First-principles data

NF3 (trifluoramine) (No. 148) | r2SCAN+rVV10 | volume per atom: 13.5 Å³/atom
Be2B2O5 (No. 9) | r2SCAN meta-GGA | bulk modulus B0: 209 GPa
GeOsSe (No. 31) | DD-RSH-CAM with spin-orbit coupling | computed DD-RSH-CAM Eg(min. direct) − Eg(fundamental): 0.30 eV
Ni2HfS4 (No. 88) | Meep, on r2SCAN with the gap of HSE06 | wire-grid PER at 248 nm: 45.9 dB | pass-axis transmittance of the wire grid at 248 nm: 38 %
GeTa2O6 (C2/c) | HSE06 hybrid DFT | computed smallest direct band-gap energy Eg,dir: 3.41 eV | computed Eg (with SOC): 3.34 eV
BaTlP (Pnma), temperature: 300 | Boltzmann equation in r2SCAN | directionally averaged lattice thermal conductivity κL at room temperature from the r2SCAN phonon BTE: 1.73 W/m-K | smallest principal value of the lattice thermal conductivity tensor at room temperature from the Boltzmann transport equation with r²SCAN: 1.41 W/m-K | lattice thermal conductivity anisotropy ratio κ_max/κ_min at room temperature (BTE, r2SCAN): 1.54 | mean relative phonon linewidth at room temperature (BTE, r2SCAN): 2.97 % | relative coherence contribution to the lattice thermal conductivity at room temperature (BTE, r2SCAN): 7.10 %
NaTaSe2 (P63/mmc) | r2SCAN meta-GGA | shear modulus μ: 47 GPa | modulus of elasticity in tension: 116 GPa
AgGaAlP5 (I-4), (103) surface | r2SCAN meta-GGA (remark: may be polar) | specific surface energy: 0.74 J/m^2
CaMgCd2Te4 (No. 31) | r2SCAN with the gap of HSE06, with independent particles | Im(ñ) of the film at 248 nm: 1.65 | Re(ñ) of the film at 248 nm: 2.67
HfSn(BO3)2 (No. 2), temperature: 300 | Boltzmann equation in r2SCAN | directionally averaged lattice thermal conductivity κL at room temperature from the r2SCAN phonon BTE: 2.06 W/m-K | smallest principal value of the lattice thermal conductivity tensor at room temperature from the Boltzmann transport equation with r²SCAN: 1.31 W/m-K | lattice thermal conductivity anisotropy ratio κ_max/κ_min at room temperature (BTE, r2SCAN): 2.09 | mean relative phonon linewidth at room temperature (r2SCAN): 3.7 % | relative coherence contribution to the lattice thermal conductivity at room temperature (BTE, r2SCAN): 21.03 %
Po2Te3 (No. 12), (100)-oriented surface | r2SCAN+rVV10 | work function φ: 4.80 eV
BaGa2H (No. 156) | DFT (PBEsol) | net magnetic moment μ: 0.00 μB per atom